W2CoB2 [Immm], (001) top surface, current along [100], single crystal with fully diffuse surfaces by r²SCAN + a Boltzmann size-effect model (remark: not checked against measurements; its bulk resistivity comes from a calculation that missed its lab check) => 295 K resistivity of a 5 nm-thick film 25.8 uOhm cm, 295 K resistivity of a 10 nm-thick film 22.0 uOhm cm, 295 K resistivity of a 20 nm-thick film 19.9 uOhm cm
Cu2Al3 [P-3m1], monocrystalline, zero surface specularity, mean over crystallographic orientations by r²SCAN + a Boltzmann size-effect model (remark: not checked against measurements; its bulk resistivity comes from a calculation that missed its lab check) => 295 K resistivity of a 5 nm-thick film 19.2 uOhm cm, 295 K resistivity of a 10 nm-thick film 13.3 uOhm cm, 295 K resistivity of a 20 nm-thick film 10.0 uOhm cm, 295 K resistivity of a 50 nm-thick film 7.88 uOhm cm
LiRhIn2 [Fm-3m], (001) surface orientation, in-plane transport direction orthogonal to [110], no grain boundaries, purely diffuse surface scattering by r²SCAN + a Boltzmann size-effect model (remark: not checked against measurements; its bulk resistivity comes from a calculation that missed its lab check) => 295 K resistivity of a 5 nm-thick film 18.7 uOhm cm, 295 K resistivity of a 10 nm-thick film 13.9 uOhm cm, 295 K resistivity of a 20 nm-thick film 11.2 uOhm cm
YRh2Si2 [I4/mmm], monocrystalline, zero surface specularity, mean over crystallographic orientations by RPBE + a Boltzmann size-effect model (remark: not checked against measurements; its bulk resistivity comes from a calculation that missed its lab check) => 295 K resistivity of a 5 nm-thick film 40.1 uOhm cm, 295 K resistivity of a 10 nm-thick film 31.5 uOhm cm, 295 K resistivity of a 20 nm-thick film 26.9 uOhm cm, 295 K resistivity of a 50 nm-thick film 24.2 uOhm cm
L10 PdCd, (110) surface orientation, [001] transport direction, no grain boundaries, purely diffuse surface scattering by r²SCAN + a Boltzmann size-effect model (remark: not checked against measurements; its bulk resistivity comes from a calculation that missed its lab check) => 295 K resistivity of a 5 nm-thick film 6.37 uOhm cm, 295 K resistivity of a 10 nm-thick film 4.76 uOhm cm, 295 K resistivity of a 20 nm-thick film 3.72 uOhm cm
CsCl-type OsAl, (110) surface orientation, in-plane transport direction orthogonal to [001], no grain boundaries, purely diffuse surface scattering by r²SCAN + a Boltzmann size-effect model (remark: not checked against measurements; its bulk resistivity comes from a calculation that missed its lab check) => 295 K resistivity of a 5 nm-thick film 13.9 uOhm cm, 295 K resistivity of a 10 nm-thick film 10.2 uOhm cm, 295 K resistivity of a 20 nm-thick film 8.26 uOhm cm
211 MAX phase Ti2AlC, (11-20) surface orientation, [1-100] transport direction, no grain boundaries, purely diffuse surface scattering by r²SCAN + a Boltzmann size-effect model (remark: not checked against measurements; its bulk resistivity comes from a calculation that missed its lab check) => 295 K resistivity of a 5 nm-thick film 17.3 uOhm cm, 295 K resistivity of a 10 nm-thick film 13.3 uOhm cm, 295 K resistivity of a 20 nm-thick film 10.9 uOhm cm
C40 niobium disilicide, (10-10) surface orientation, [-12-10] transport direction, no grain boundaries, purely diffuse surface scattering by r²SCAN + a Boltzmann size-effect model (remark: not checked against measurements; its bulk resistivity comes from a calculation that missed its lab check) => 295 K resistivity of a 5 nm-thick film 55.0 uOhm cm, 295 K resistivity of a 10 nm-thick film 47.7 uOhm cm, 295 K resistivity of a 20 nm-thick film 43.6 uOhm cm